Simulation summary

PBEsol+DMFT predicts that KRbRuS2Cl4 in I-4m2 has a max. long-lived d moment (PM state) of 0.000 Bohr magnetons and a largest instantaneous d-shell moment m$_{inst}$ of 1.479 Bohr magnetons.

PET-OMAD-S (machine-learned potential) gives tetragonal BaAu$_{2}$Sn$_{2}$ in I4/mmm, No. 139 (same cell size and shape as BaAu$_{2}$Ga$_{2}$) (remark: without LO-TO splitting) a highest phonon wavenumber at q = 0 (without LO–TO splitting) of 194 cm^-1.

AM05+SOC gives tetragonal Sc$_{4}$HfTiIn$_{6}$ in I4/mmm, No. 139 a magnetization M of 0.00 Bohr magnetons per atom.

LDA gives Ge3Si7 in Imm2 an E$_{f}$ of 0.01 eV per atom.